Task: estimate the HSE06 result for Sb3AsO6 (P21).
Answer: calculated least direct gap 4.80 eV, density 4.32 g/cm³ and energy above competing phases 24 meV/atom